Calculated properties

Crystal; Symmetry; Functional; Remark; Result
Y3RuZn2; P4/mmm, #123; SevenNet-l3i5 (machine-learned potential); without LO-TO splitting; highest phonon wavenumber at q = 0 (without LO–TO splitting) 193 cm-1
LiCo2IO6; R3, #146; r2SCAN; -; lowest zone-centre optic mode frequency (negative when imaginary) 196.4 cm-1